Relaxed structures from a DFT study of an O vacancy near the interface of SiO2 on the polar faces of 4H-SiC (model 4)

They can include metastable forms and reference structures, such as a clean host or a free molecule. Learned potentials proposed many of the starting structures, and made any amorphous part.

A reaction's end (C92H9O61Si118, net moment 1 μB), relaxed in r2SCAN:
280
Lattice="11.0972 0 0 -0.4268 11.089 0 -0.2095 -0.4619 25.8273" pbc="T T T"
C 6.734 1.949 0.633
C 10.233 9.224 0.559
C 1.659 0.406 0.713
C 9.758 1.14 0.715
C 0.788 3.344 0.726
C 8.922 4.148 0.656
C 7.19 9.986 0.675
C 4.196 10.688 0.737
C 3.788 2.592 0.818
C 5.946 4.743 0.801
C 2.963 5.556 0.783
C -0.024 6.297 0.774
C 8.061 7.057 0.803
C 5.084 7.759 0.824
C 2.195 8.586 0.767
Si 6.332 0.182 1.236
Si 0.369 1.623 1.349
Si 8.47 2.394 1.282
Si 1.698 6.81 1.31
Si 9.785 7.536 1.321
Si 0.818 9.764 1.321
Si 8.935 10.476 1.252
Si 3.363 0.861 1.373
Si 2.502 3.836 1.359
Si 10.623 4.587 1.358
Si 7.65 5.327 1.376
Si 4.662 6.028 1.362
Si 6.783 8.262 1.384
Si 5.468 3.076 1.489
Si 3.856 8.994 1.512
C 6.36 0.153 3.184
C 0.373 1.616 3.238
C 8.48 2.368 3.202
C 10.618 4.576 3.247
C 1.673 6.811 3.225
C 9.775 7.542 3.227
C 0.803 9.744 3.222
C 8.921 10.479 3.179
C 3.363 0.866 3.263
C 5.491 3.079 3.331
C 2.504 3.831 3.258
C 7.637 5.314 3.265
C 4.667 6.037 3.265
C 6.784 8.278 3.268
C 3.819 9.007 3.346
Si 9.758 1.122 3.838
Si 7.21 10.008 3.844
Si 1.65 0.381 3.869
Si 6.79 1.854 3.879
Si 3.773 2.592 3.906
Si 0.796 3.342 3.874
Si 8.914 4.079 3.874
Si 5.935 4.816 3.907
Si 2.943 5.561 3.867
Si -0.042 6.31 3.856
Si 8.07 7.045 3.877
Si 5.093 7.763 3.916
Si 2.085 8.518 3.887
Si 10.191 9.258 3.854
Si 4.239 10.748 3.89
C 9.753 1.121 5.742
C -0.056 6.302 5.748
C 10.183 9.261 5.748
C 7.202 10.004 5.747
C 1.648 0.383 5.758
C 6.783 1.855 5.771
C 3.78 2.594 5.781
C 0.789 3.337 5.758
C 8.908 4.072 5.763
C 5.929 4.815 5.784
C 2.932 5.561 5.754
C 8.056 7.038 5.765
C 5.076 7.772 5.789
C 2.074 8.521 5.769
C 4.227 10.742 5.774
Si 11.033 -0.104 6.387
Si 8.056 0.626 6.406
Si 5.073 1.368 6.413
Si 2.068 2.111 6.396
Si 10.182 2.84 6.399
Si 7.206 3.579 6.411
Si 4.212 4.324 6.391
Si 1.22 5.064 6.379
Si 9.332 5.8 6.389
Si 6.348 6.54 6.412
Si 3.359 7.284 6.395
Si 0.363 8.027 6.39
Si 8.475 8.768 6.389
Si 5.501 9.505 6.408
Si 2.51 10.248 6.394
C -0.068 -0.1 8.284
C 8.046 0.624 8.309
C 5.068 1.362 8.31
C 2.065 2.119 8.283
C 10.175 2.836 8.306
C 7.2 3.577 8.31
C 4.209 4.317 8.271
C 1.212 5.062 8.264
C 9.317 5.796 8.283
C 6.328 6.538 8.297
C 3.351 7.282 8.282
C 0.355 8.027 8.285
C 8.464 8.764 8.287
C 5.493 9.504 8.31
C 2.505 10.249 8.285
Si 1.646 0.397 8.899
Si 9.744 1.111 8.948
Si 6.771 1.856 8.949
Si 3.778 2.597 8.899
Si 0.782 3.349 8.919
Si 8.906 4.074 8.943
Si 5.907 4.806 8.914
Si 2.925 5.544 8.881
Si -0.071 6.287 8.889
Si 8.031 7.032 8.903
Si 5.052 7.78 8.926
Si 2.074 8.52 8.896
Si 10.169 9.267 8.905
Si 4.207 10.727 8.946
Si 7.198 9.994 8.95
C 2.92 5.529 10.746
C 1.645 0.407 10.77
C 6.765 1.855 10.848
C 3.775 2.589 10.769
C 0.773 3.354 10.817
C 5.893 4.797 10.797
C -0.077 6.285 10.761
C 8.016 7.029 10.775
C 5.042 7.782 10.822
C 2.067 8.517 10.771
C 10.167 9.27 10.787
C 9.73 1.105 10.859
C 8.903 4.075 10.853
C 7.191 9.993 10.861
C 4.199 10.72 10.856
Si 1.642 6.771 11.339
Si 9.739 7.526 11.347
Si 3.35 0.894 11.439
Si 0.348 1.621 11.423
Si 5.453 3.069 11.448
Si 2.504 3.799 11.413
Si 7.591 5.302 11.428
Si 4.609 6.043 11.393
Si 0.792 9.77 11.369
Si 6.336 0.136 11.503
Si 8.464 2.354 11.51
Si 10.608 4.597 11.502
Si 6.755 8.265 11.459
Si 3.744 8.99 11.494
Si 8.896 10.46 11.536
C 1.665 6.723 13.167
C 9.723 7.52 13.169
C 0.827 9.814 13.212
C 0.329 1.623 13.282
C 2.609 3.683 13.315
C 7.542 5.285 13.312
C 4.58 6.043 13.258
C 6.327 0.139 13.411
C 3.381 1.044 13.355
C 8.439 2.361 13.443
C 5.29 3.019 13.362
C 6.753 8.253 13.365
C 10.628 4.618 13.515
C 3.717 8.989 13.478
C 8.898 10.425 13.575
C 3.756 2.591 13.786
Si 2.898 5.493 13.823
Si 1.651 0.433 13.873
Si 5.779 4.777 13.89
Si -0.014 6.489 13.941
Si 8.075 7.018 13.858
Si 1.882 8.436 13.936
Si 9.764 1.117 14.032
Si 0.839 3.296 13.975
Si 8.835 4.117 14.032
Si 5.056 7.708 13.964
Si 10.332 9.114 13.963
Si 4.164 10.774 13.994
Si 6.701 1.88 14.056
Si 7.108 9.954 14.101
H 3.736 2.609 14.879
C 0.373 8.014 15.165
O 2.703 5.568 15.434
O 1.496 0.455 15.521
O 5.563 4.849 15.515
O 8.4 6.951 15.476
O 0.858 3.029 15.62
O 5.284 7.453 15.586
O 4.207 10.72 15.64
O 10.052 1.214 15.666
O 6.837 1.97 15.702
O 8.536 4.321 15.651
O 6.714 9.897 15.732
Si 0.474 1.54 16.197
H 0.383 8.047 16.248
Si 8.367 5.7 16.516
Si 5.499 6.132 16.522
Si 5.398 10.268 16.652
Si 2.759 5.394 17.022
Si 6.677 1.913 17.32
O 6.941 5.968 17.301
O 2.989 3.866 17.495
O 9.662 5.628 17.468
O 1.328 5.975 17.528
O 4.181 6.1 17.486
O 6.165 0.418 17.634
O 4.821 9.198 17.748
O 0.608 1.419 17.784
O 5.566 3.007 17.762
O 7.994 2.069 18.28
Si -0.118 6.065 18.27
Si 4.163 3.35 18.506
O -0.442 7.608 18.641
O -0.541 10.234 19.005
O 3.562 2.014 19.131
Si 0.281 0.717 19.2
Si 4.608 9.469 19.344
H 4.399 4.361 19.538
O 0 5.081 19.573
Si 0.009 8.833 19.585
O 1.618 8.818 19.631
O 3.578 10.659 19.697
O 10.14 1.544 19.822
Si 8.559 1.882 19.811
O 6.046 9.734 19.973
O 4.053 8.152 20.121
O 1.583 0.717 20.166
Si 3.197 0.872 20.176
O 2.23 6.297 20.226
O 8.274 3.282 20.602
Si 2.54 7.86 20.555
O 7.839 0.707 20.674
Si 6.79 3.958 20.812
Si 1.031 5.332 20.777
O 8.376 9.348 20.956
O -0.443 8.493 21.11
Si 7.074 10.274 21.057
O 5.826 2.705 21.245
O 1.74 4.049 21.472
O 3.67 1.282 21.677
O 8.586 6.8 21.721
Si 9.22 8.289 21.811
O 6.691 5.052 22.017
O 0.343 6.124 22.011
O 2.146 8.121 22.126
Si 4.701 2.331 22.336
O 6.546 10.028 22.57
O 3.981 3.716 22.767
Si 7.567 6.147 22.808
Si 2.518 4.335 22.89
Si 1.35 6.981 22.984
O 2.543 5.909 23.319
O 6.646 7.379 23.408
O 9.212 8.569 23.422
O 5.348 1.706 23.697
Si 6.246 8.947 23.739
O 7.76 2.654 24.04
O 8.368 5.293 23.966
O 4.637 9.048 23.951
O 2.993 -0.28 24.144
O 0.837 1.37 24.127
O 10.255 3.439 24.106
O 1.766 3.693 24.142
O 0.063 9.994 24.063
O 0.332 7.427 24.16
Si 10.405 8.658 24.527
Si 8.757 3.822 24.601
Si 1.474 0.001 24.683
Si 0.539 2.844 24.71
Si 6.342 2.363 24.799
Si 3.469 9.661 24.874
O 7.043 9.49 25.045
O 5.778 3.897 25.201
O 2.44 8.378 25.199
H 9.565 0.687 25.442
H 3.636 2.143 25.55
H 2.786 5.104 25.521
H -0.244 5.816 25.507
H 7.814 6.6 25.541
H 4.814 7.301 25.559

A reaction's end (C92H8O61Si118), relaxed in r2SCAN:
279
Lattice="11.0972 0 0 -0.4268 11.089 0 -0.2095 -0.4619 25.8273" pbc="T T T"
C 10.2 9.204 0.548
C 8.866 4.116 0.625
C 1.63 0.385 0.704
C 9.724 1.114 0.712
C 6.698 1.902 0.693
C 0.744 3.321 0.703
C 7.162 9.945 0.669
C 4.167 10.656 0.734
C 3.755 2.566 0.825
C 5.91 4.702 0.805
C 2.933 5.524 0.774
C -0.055 6.271 0.756
C 8.034 7.019 0.776
C 5.059 7.725 0.821
C 2.171 8.551 0.76
Si 6.304 0.137 1.248
Si 8.906 10.448 1.248
Si 0.337 1.6 1.339
Si 8.438 2.365 1.291
Si 2.463 3.808 1.349
Si 10.576 4.562 1.331
Si 1.668 6.779 1.302
Si 9.757 7.511 1.302
Si 0.791 9.738 1.304
Si 3.335 0.832 1.37
Si 7.615 5.294 1.365
Si 4.633 5.995 1.356
Si 6.76 8.225 1.377
Si 5.432 3.046 1.515
Si 3.83 8.962 1.509
C 6.343 0.118 3.191
C 0.355 1.592 3.23
C 8.463 2.345 3.207
C 10.592 4.551 3.229
C 1.654 6.783 3.217
C 9.756 7.517 3.212
C 0.787 9.718 3.21
C 8.903 10.455 3.176
C 3.347 0.839 3.261
C 5.468 3.053 3.348
C 2.481 3.806 3.251
C 7.617 5.287 3.258
C 4.648 6.009 3.26
C 6.769 8.247 3.262
C 3.802 8.979 3.344
Si 9.742 1.098 3.836
Si -0.061 6.285 3.844
Si 10.176 9.233 3.845
Si 7.195 9.978 3.844
Si 1.634 0.356 3.863
Si 6.773 1.826 3.881
Si 3.75 2.567 3.908
Si 0.774 3.319 3.865
Si 8.896 4.056 3.87
Si 5.918 4.792 3.908
Si 2.924 5.535 3.862
Si 8.055 7.017 3.871
Si 5.078 7.735 3.911
Si 2.068 8.492 3.88
Si 4.222 10.719 3.891
C 9.746 1.099 5.739
C -0.063 6.279 5.74
C 10.178 9.238 5.741
C 7.196 9.98 5.745
C 1.64 0.361 5.754
C 6.775 1.833 5.772
C 3.77 2.573 5.783
C 0.78 3.317 5.753
C 8.9 4.052 5.761
C 5.921 4.795 5.784
C 2.925 5.539 5.751
C 8.051 7.015 5.761
C 5.07 7.749 5.786
C 2.067 8.498 5.764
C 4.218 10.72 5.774
Si 8.051 0.606 6.402
Si 5.066 1.348 6.412
Si 2.061 2.091 6.394
Si 10.177 2.82 6.395
Si 7.201 3.56 6.409
Si 4.206 4.304 6.392
Si 1.215 5.044 6.376
Si 9.33 5.78 6.386
Si 6.345 6.52 6.41
Si 3.353 7.262 6.393
Si 0.359 8.005 6.385
Si 8.473 8.746 6.383
Si 5.496 9.483 6.405
Si 2.503 10.225 6.392
Si 10.602 10.963 6.381
C -0.063 -0.117 8.278
C 8.051 0.61 8.303
C 5.07 1.346 8.309
C 2.069 2.102 8.282
C 10.181 2.821 8.302
C 7.205 3.563 8.309
C 4.213 4.302 8.274
C 1.22 5.045 8.264
C 9.328 5.78 8.281
C 6.335 6.522 8.296
C 3.356 7.263 8.283
C 0.361 8.008 8.282
C 8.471 8.748 8.28
C 5.496 9.486 8.308
C 2.507 10.227 8.286
Si 1.652 0.38 8.896
Si 9.751 1.096 8.941
Si 6.776 1.842 8.944
Si 3.784 2.582 8.902
Si 0.79 3.333 8.92
Si 8.915 4.06 8.937
Si 5.914 4.793 8.916
Si 2.932 5.528 8.888
Si -0.057 6.271 8.893
Si 8.041 7.016 8.897
Si 5.059 7.761 8.925
Si 2.079 8.498 8.901
Si 10.177 9.252 8.899
Si 7.205 9.98 8.94
Si 4.211 10.71 8.942
C 1.66 0.394 10.768
C 6.778 1.847 10.844
C 3.79 2.579 10.775
C 0.793 3.343 10.819
C 8.922 4.067 10.844
C 5.91 4.789 10.802
C 2.939 5.516 10.758
C -0.048 6.272 10.77
C 8.038 7.018 10.768
C 5.058 7.766 10.823
C 2.081 8.494 10.783
C 10.185 9.259 10.78
C 7.208 9.985 10.845
C 9.746 1.095 10.851
C 4.211 10.707 10.851
Si 9.764 7.516 11.338
Si 3.365 0.883 11.439
Si 0.367 1.61 11.419
Si 2.524 3.792 11.426
Si 7.614 5.291 11.424
Si 4.626 6.029 11.411
Si 1.671 6.747 11.376
Si 6.778 8.258 11.44
Si 0.811 9.757 11.369
Si 6.351 0.125 11.489
Si 8.483 2.349 11.497
Si 5.469 3.064 11.452
Si 10.628 4.585 11.501
Si 3.761 8.977 11.489
Si 8.913 10.45 11.523
C 1.713 6.692 13.228
C 9.762 7.516 13.156
C 0.853 9.805 13.213
C 0.353 1.617 13.277
C 2.639 3.673 13.332
C 7.581 5.282 13.307
C 4.611 6.034 13.286
C 6.79 8.257 13.334
C 6.348 0.132 13.391
C 3.401 1.035 13.357
C 8.465 2.364 13.423
C 5.317 3.022 13.372
C 10.658 4.611 13.509
C 3.743 8.979 13.465
C 8.922 10.422 13.557
C 3.78 2.58 13.794
Si 8.11 7.024 13.831
Si 1.669 0.426 13.881
Si 5.83 4.784 13.91
Si 2.953 5.455 13.921
Si 5.101 7.716 13.941
Si 1.911 8.431 13.947
Si 9.782 1.115 14.01
Si 6.731 1.873 14.021
Si 0.866 3.289 13.974
Si 8.874 4.118 14.033
Si 0.01 6.482 13.953
Si 10.355 9.111 13.954
Si 4.186 10.762 13.976
Si 7.136 9.954 14.084
H 3.763 2.59 14.888
C 0.387 8.021 15.17
O 8.446 6.986 15.444
O 1.491 0.452 15.529
O 5.696 4.915 15.542
O 10.049 1.224 15.642
O 0.887 3.027 15.62
O 2.887 5.38 15.565
O 5.404 7.518 15.552
O 4.217 10.681 15.617
O 6.898 1.96 15.654
O 8.629 4.355 15.661
O 6.747 9.915 15.716
Si 0.462 1.547 16.186
H 0.385 8.083 16.251
Si 8.492 5.754 16.502
Si 5.655 6.228 16.515
Si 5.418 10.259 16.628
Si 2.978 5.497 17.183
Si 6.757 1.884 17.26
O 7.084 6.033 17.32
O 9.834 5.759 17.393
O 4.365 6.323 17.496
O 6.139 0.437 17.58
O 1.504 6.092 17.558
O 5.717 3.029 17.726
O 0.551 1.473 17.772
O 4.865 9.218 17.764
O 3.344 4.186 18.074
O 8.108 1.908 18.173
Si 0.025 6.224 18.235
O -0.3 7.785 18.561
Si 4.647 3.515 18.852
Si 0.249 0.902 19.248
O 10.518 10.404 19.177
Si 4.583 9.63 19.32
O 3.928 -0.269 19.477
O 3.866 2.277 19.509
O 0.074 5.261 19.558
Si -0.002 8.963 19.632
Si 8.504 1.951 19.761
O 1.597 9.028 19.795
O 10.13 1.8 19.852
O 5.973 10.012 19.991
O 1.616 0.999 20.11
Si 3.233 0.99 20.201
O 4.046 8.376 20.208
O 7.832 3.357 20.273
O 2.279 6.484 20.252
O 7.967 0.762 20.742
Si 6.317 3.866 20.702
Si 2.546 8.038 20.65
Si 1.111 5.466 20.766
O 8.256 9.268 20.937
O 10.572 8.463 21.083
Si 7.072 10.344 21.086
O 1.843 4.165 21.404
O 5.788 2.627 21.617
O 6.462 5.181 21.672
O 8.556 6.728 21.684
O 3.639 1.083 21.778
Si 9.145 8.232 21.787
O 0.414 6.176 22.044
O 2.157 8.217 22.23
Si 4.564 2.16 22.54
Si 7.416 6.072 22.642
O 6.543 10.062 22.597
Si 2.443 4.372 22.918
O 3.776 3.501 22.996
Si 1.399 7.025 23.05
O 2.622 5.951 23.325
O 6.589 7.354 23.3
O 9.177 8.524 23.396
Si 6.228 8.919 23.71
O 8.127 5.112 23.791
O 5.194 1.516 23.894
O 4.622 9.028 23.937
O 2.946 -0.353 24.139
O 0.969 1.43 24.103
O 7.648 2.492 24.053
O 10.097 3.267 24.076
O 1.442 3.932 24.08
O -0.046 10.056 24.069
O 0.327 7.464 24.183
Si 8.612 3.717 24.543
Si 10.358 8.669 24.509
Si 1.449 0 24.674
Si 0.445 2.846 24.682
Si 6.263 2.249 24.866
Si 3.452 9.62 24.868
O 7.029 9.403 25.041
O 5.743 3.816 25.215
O 2.446 8.318 25.197
H 9.522 0.665 25.44
H 2.76 5.075 25.511
H -0.266 5.793 25.489
H 7.784 6.556 25.51
H 3.612 2.117 25.559
H 4.792 7.271 25.555

A reaction's end (C92H9O61Si118, net moment 1 μB), relaxed in HSE06:
280
Lattice="11.0972 0 0 -0.4268 11.089 0 -0.2095 -0.4619 25.8273" pbc="T T T"
C 8.869 4.121 0.644
C 10.204 9.205 0.561
C 1.633 0.387 0.727
C 9.726 1.117 0.73
C 6.698 1.906 0.707
C 0.747 3.325 0.721
C 7.165 9.945 0.669
C 3.758 2.568 0.846
C 5.914 4.703 0.817
C 2.935 5.527 0.793
C -0.05 6.276 0.776
C 8.038 7.021 0.797
C 5.062 7.728 0.842
C 2.176 8.557 0.773
C 4.17 10.657 0.757
Si 6.309 0.138 1.262
Si 8.44 2.369 1.304
Si 10.58 4.566 1.347
Si 1.673 6.785 1.322
Si 9.761 7.514 1.321
Si 0.795 9.739 1.321
Si 8.908 10.449 1.258
Si 3.339 0.834 1.39
Si 0.339 1.603 1.357
Si 2.467 3.811 1.368
Si 7.617 5.297 1.386
Si 4.638 5.995 1.374
Si 6.764 8.229 1.394
Si 5.435 3.048 1.534
Si 3.833 8.964 1.53
C 6.348 0.12 3.2
C 0.359 1.595 3.244
C 8.467 2.347 3.218
C 10.596 4.554 3.242
C 1.659 6.787 3.232
C 9.76 7.52 3.226
C 0.791 9.72 3.224
C 8.906 10.456 3.185
C 3.351 0.841 3.277
C 2.484 3.808 3.265
C 7.621 5.289 3.274
C 4.653 6.011 3.274
C 6.773 8.25 3.276
C 5.473 3.055 3.364
C 3.806 8.981 3.362
Si 9.745 1.1 3.844
Si 1.638 0.358 3.873
Si 6.778 1.827 3.89
Si 3.754 2.569 3.919
Si 0.777 3.321 3.875
Si 8.9 4.058 3.881
Si 5.923 4.793 3.92
Si 2.929 5.538 3.872
Si -0.057 6.287 3.854
Si 8.059 7.019 3.881
Si 5.083 7.736 3.922
Si 2.072 8.495 3.893
Si 10.179 9.235 3.855
Si 7.2 9.98 3.853
Si 4.228 10.722 3.901
C 9.751 1.101 5.744
C -0.058 6.281 5.747
C 10.183 9.241 5.747
C 1.645 0.362 5.76
C 6.781 1.834 5.778
C 3.775 2.575 5.791
C 0.785 3.319 5.759
C 8.906 4.053 5.768
C 5.927 4.797 5.793
C 2.931 5.54 5.758
C 8.056 7.017 5.768
C 5.076 7.751 5.794
C 2.072 8.5 5.772
C 7.201 9.982 5.752
C 4.224 10.722 5.782
Si 8.056 0.607 6.407
Si 5.072 1.349 6.417
Si 2.066 2.093 6.398
Si 10.182 2.821 6.4
Si 7.206 3.56 6.414
Si 4.211 4.306 6.396
Si 1.221 5.045 6.379
Si 9.336 5.781 6.39
Si 6.35 6.521 6.414
Si 3.359 7.264 6.397
Si 0.364 8.007 6.389
Si 8.477 8.748 6.387
Si 5.501 9.485 6.41
Si 2.509 10.227 6.396
Si 10.607 10.965 6.385
C -0.057 -0.114 8.277
C 8.057 0.611 8.304
C 5.077 1.347 8.309
C 2.075 2.103 8.282
C 10.188 2.821 8.303
C 7.212 3.564 8.31
C 4.22 4.303 8.274
C 1.227 5.046 8.263
C 9.334 5.781 8.281
C 6.341 6.523 8.297
C 3.362 7.264 8.283
C 0.366 8.01 8.282
C 8.477 8.75 8.28
C 5.503 9.487 8.309
C 2.514 10.229 8.286
Si 1.658 0.381 8.892
Si 9.757 1.097 8.94
Si 6.783 1.843 8.943
Si 3.79 2.583 8.898
Si 0.797 3.335 8.917
Si 8.921 4.06 8.935
Si 5.92 4.793 8.913
Si 2.938 5.528 8.883
Si -0.051 6.271 8.888
Si 8.047 7.017 8.892
Si 5.065 7.763 8.923
Si 2.085 8.499 8.897
Si 10.183 9.254 8.894
Si 7.211 9.981 8.938
Si 4.218 10.711 8.941
C 1.668 0.396 10.76
C 9.752 1.095 10.846
C 6.785 1.848 10.839
C 3.798 2.58 10.767
C 0.8 3.344 10.813
C 8.93 4.067 10.838
C 5.917 4.789 10.796
C 2.947 5.515 10.75
C -0.04 6.272 10.76
C 8.044 7.018 10.76
C 5.064 7.767 10.817
C 2.088 8.495 10.775
C 10.191 9.262 10.771
C 7.215 9.987 10.839
C 4.219 10.707 10.847
Si 9.772 7.517 11.321
Si 3.372 0.885 11.43
Si 0.374 1.61 11.408
Si 5.476 3.063 11.444
Si 2.532 3.792 11.418
Si 7.622 5.292 11.412
Si 4.632 6.029 11.4
Si 1.679 6.747 11.363
Si 6.785 8.26 11.43
Si 0.817 9.759 11.355
Si 6.358 0.126 11.482
Si 8.49 2.35 11.49
Si 10.636 4.587 11.494
Si 3.767 8.978 11.482
Si 8.92 10.45 11.519
C 9.77 7.517 13.134
C 1.724 6.689 13.211
C 0.862 9.81 13.194
C 3.412 1.044 13.345
C 0.36 1.618 13.262
C 2.653 3.666 13.32
C 7.589 5.282 13.293
C 4.617 6.035 13.271
C 6.797 8.258 13.319
C 6.356 0.134 13.383
C 8.473 2.366 13.413
C 5.316 3.02 13.36
C 10.67 4.615 13.492
C 3.746 8.978 13.451
C 8.93 10.419 13.544
C 3.788 2.579 13.774
Si 8.12 7.024 13.809
Si 1.678 0.43 13.862
Si 5.838 4.783 13.888
Si 2.961 5.451 13.907
Si 0.018 6.486 13.927
Si 5.108 7.717 13.921
Si 1.915 8.431 13.921
Si 10.365 9.111 13.93
Si 9.79 1.114 13.992
Si 6.737 1.877 14.011
Si 0.875 3.288 13.956
Si 8.888 4.122 14.013
Si 4.192 10.761 13.96
Si 7.141 9.954 14.071
H 3.772 2.589 14.865
C 0.395 8.023 15.138
O 8.469 6.991 15.417
O 1.499 0.454 15.508
O 5.706 4.916 15.517
O 5.417 7.518 15.529
O 10.059 1.217 15.621
O 6.905 1.97 15.643
O 0.89 3.023 15.598
O 8.656 4.366 15.639
O 2.895 5.376 15.55
O 4.22 10.666 15.599
O 6.748 9.914 15.701
Si 0.469 1.544 16.163
H 0.396 8.087 16.219
Si 8.515 5.763 16.475
Si 5.671 6.228 16.484
Si 5.419 10.258 16.613
Si 6.761 1.883 17.248
Si 2.997 5.497 17.166
O 7.102 6.034 17.28
O 9.852 5.775 17.372
O 1.524 6.09 17.546
O 4.384 6.324 17.465
O 6.136 0.441 17.553
O 0.554 1.469 17.749
O 5.727 3.028 17.724
O 4.868 9.234 17.766
O 3.372 4.2 18.068
O 8.099 1.894 18.176
Si 0.044 6.235 18.216
O -0.274 7.797 18.536
Si 4.663 3.52 18.848
Si 0.254 0.908 19.227
O 10.526 10.411 19.162
Si 4.576 9.653 19.318
O 3.918 -0.249 19.467
O 3.87 2.297 19.511
O 0.081 5.282 19.544
H 6.584 7.185 19.597
Si -0.004 8.97 19.618
O 10.131 1.798 19.83
Si 8.506 1.942 19.758
O 1.588 9.04 19.809
O 5.95 10.052 20.009
O 1.617 1.02 20.091
Si 3.232 1.01 20.194
O 4.033 8.402 20.205
O 7.836 3.347 20.268
O 2.279 6.498 20.258
Si 6.33 3.868 20.699
Si 2.54 8.051 20.655
O 7.985 0.757 20.753
Si 1.105 5.485 20.761
O 8.228 9.259 20.949
O 10.547 8.468 21.056
Si 7.062 10.35 21.101
O 1.818 4.18 21.406
O 5.788 2.636 21.61
O 6.481 5.174 21.679
O 8.561 6.73 21.711
O 3.637 1.104 21.772
Si 9.138 8.238 21.791
O 0.402 6.196 22.033
O 2.155 8.219 22.234
Si 4.563 2.182 22.534
O 6.533 10.061 22.612
Si 7.418 6.072 22.657
Si 2.427 4.376 22.913
O 3.773 3.526 22.969
Si 1.388 7.03 23.043
O 2.596 5.95 23.327
O 6.589 7.355 23.309
O 9.192 8.541 23.395
Si 6.224 8.917 23.724
O 8.123 5.116 23.811
O 5.189 1.555 23.897
O 4.622 9.028 23.966
O 0.953 1.422 24.131
O 7.649 2.501 24.079
O 10.099 3.279 24.101
O 1.452 3.911 24.084
O -0.035 10.055 24.091
O 2.95 -0.351 24.168
O 0.329 7.466 24.185
Si 10.364 8.671 24.517
Si 8.613 3.725 24.564
Si 1.452 0.001 24.7
Si 0.444 2.845 24.7
Si 6.26 2.263 24.883
Si 3.451 9.62 24.895
O 7.023 9.389 25.058
O 5.747 3.824 25.246
O 2.444 8.325 25.231
H 9.528 0.671 25.458
H 2.758 5.076 25.531
H -0.257 5.804 25.509
H 7.788 6.551 25.533
H 3.62 2.117 25.581
H 4.793 7.278 25.578
